DFT results

According to HSE06 on r2SCAN geometries, an O atom (neighbours Ga at 1.89 Å (which has 4 O), Zn at 2.00 Å (3 O), In at 2.10 Å (6 O); 3.55 Å from the defect) at an O vacancy holding one H (charge -1; as H on metal; the missing O was bonded to 2 In and 2 Zn; nearest metals Zn at 1.8 Å, In at 2.1 Å, Zn at 2.1 Å, In at 2.4 Å and Ga at 3.3 Å) in amorphous InGaZnO$_4$ cooled from the melt at 270 K/ps (remark: such values missed their lab check; a learned potential made the glass; it may ionize in a larger cell; metals trap two of the electrons, and in HSE06 such forms are almost never as stable as charge +1) has a ¹⁷O quadrupolar coupling constant C_Q of -4.27 MHz and an asymmetry η$_Q$ of the quadrupole coupling tensor of 0.69.